{"formula": "AlPSiS", "case": "neutral point defect S_P in a sheet, 48-atom cell", "xc": "HSE06", "remark": "doubtful: the cell's symmetry or starting geometry may have kept it from a lower structure", "ionization potential [eV]": 4.55}
{"formula": "HfSeTe", "sg": "P2_1/m", "case": "two-dimensional crystal, 2 layers", "xc": "r2SCAN+D3(BJ)", "ionization potential [eV]": 5.04}
{"formula": "Rb2Au2SeTe(010) slab", "sg": "Amm2", "case": "10.5 Å film", "xc": "HSE06", "remark": "doubtful: the cells may differ in a second way, such as a distortion that only some of them made, so their differences needn't come from the stated change", "ionization potential [eV]": 4.69}
{"formula": "VSe2", "case": "sheet", "xc": "HISS", "ionization potential [eV]": 6.49}
{"formula": "NaRhS2(11-20) slab", "sg": "P-3m1", "case": "10.8 Å film", "xc": "PBEsol", "ionization potential [eV]": 4.58}
{"formula": "ordered W0.5Mo0.5S2", "case": "neutral point defect S_Mo in a sheet, 24-atom cell", "xc": "HSE06", "ionization potential [eV]": 5.55}
{"formula": "BaPb2F5I(100) slab", "sg": "P4/nmm", "case": "6.0 Å film", "xc": "r2SCAN", "ionization potential [eV]": 6.85}
{"formula": "Rb2MgCl2Br2(100) slab", "sg": "I4/mmm", "case": "5.0 Å film", "xc": "PBEsol", "ionization potential [eV]": 6.06}
{"formula": "Pb3Se2Te", "sg": "P-3m1", "case": "(11-20) surface, 8.8 Å film", "xc": "vdW-DF3-opt2", "ionization potential [eV]": 4.95}
{"formula": "Pb3SnS3Se(11-20) slab", "sg": "R3m", "case": "8.4 Å film", "xc": "PBEsol", "ionization potential [eV]": 4.43}
{"formula": "Ag2Cr2SiS6(010) slab", "sg": "C2/m", "case": "10.2 Å film", "xc": "PBEsol", "remark": "not the ground state", "ionization potential [eV]": 5.06}
{"formula": "MgInBr3(001) slab", "sg": "Pnma", "case": "15.1 Å film", "xc": "HSE06@PBE", "ionization potential [eV]": 6.15}
{"formula": "arsenopyrite-type FeAsTe(010) slab", "case": "6.0 Å film", "xc": "v2-sregTM", "ionization potential [eV]": 5.09}
{"formula": "CaMnF6(001) slab", "sg": "Fm-3m", "case": "4.0 Å film", "xc": "HSE06", "ionization potential [eV]": 9.93}
{"formula": "GaAlSe3", "case": "two-dimensional crystal", "xc": "HSE06", "ionization potential [eV]": 6.95}
{"formula": "Al2SiTe(110) slab", "sg": "I-42d", "case": "14.7 Å film", "xc": "HSE06", "ionization potential [eV]": 5.33}
{"formula": "AuGaSe2(010) slab", "sg": "Pna2_1", "case": "8.5 Å film", "xc": "LDA", "ionization potential [eV]": 5.76}
{"formula": "Li2EuGeS4", "sg": "I-42m", "case": "(100) surface, 6.5 Å film", "xc": "PBEsol", "ionization potential [eV]": 4.45}
{"formula": "HfW2O8", "sg": "P-3m1", "case": "two-dimensional crystal, 1 layer", "xc": "LDA", "ionization potential [eV]": 8.92}
{"formula": "SrZnBiH(11-20) slab", "sg": "P3m1", "case": "13.5 Å film", "xc": "PBEsol", "ionization potential [eV]": 4.31}
{"formula": "PbO2", "sg": "Pnma", "case": "(100) surface, 4.1 Å film", "xc": "MS-B86bl", "ionization potential [eV]": 6.94}
{"formula": "CaMgS2", "case": "(001)-cut slab, about 8 Å thick (on the ordered crystal's own axes), with Cd for the outermost Mg", "xc": "r2SCAN", "ionization potential [eV]": 5.33}
{"formula": "MgS2(110) slab", "sg": "Pa-3", "case": "8.6 Å film", "xc": "PBEsol", "ionization potential [eV]": 5.33}
{"formula": "stannite Cu2HgGeTe4(100) slab", "sg": "I-42m", "case": "15.3 Å film", "xc": "r2SCAN+rVV10", "ionization potential [eV]": 4.80}
{"formula": "ReSTe", "sg": "P-1", "case": "two-dimensional crystal, 3 layers", "xc": "r2SCAN+D3(BJ)", "ionization potential [eV]": 5.14}
{"formula": "CsGeBiBr6(11-20) slab", "sg": "P312", "case": "3.6 Å film", "xc": "HSE06", "ionization potential [eV]": 6.64}
{"formula": "PbZrF6", "case": "(110) film, about 9 Å thick, with H for the outermost F", "xc": "HSE06", "ionization potential [eV]": 6.77}
{"formula": "LiCN4H2O", "case": "B substituting for C in a sheet, 1 in 4", "xc": "r2SCAN+D4", "ionization potential [eV]": 5.15}
{"formula": "Ba2YO3F(100) slab", "sg": "P4/nmm", "case": "6.5 Å film", "xc": "TM", "ionization potential [eV]": 3.51}
{"formula": "ZnTe(11-20) slab", "sg": "P6_422", "case": "9.2 Å film", "xc": "r2SCAN", "ionization potential [eV]": 4.95, "experiment": "ZnTe (F-43m): ionisation energy 5.79 eV"}
{"formula": "ZrS2I2", "case": "point defect Br_I in a sheet, 1 in 12", "xc": "r2SCAN+D3(BJ)", "ionization potential [eV]": 6.37}
{"formula": "SrAs(100) slab", "sg": "Immm", "case": "13.7 Å film", "xc": "HSE06", "ionization potential [eV]": 3.05}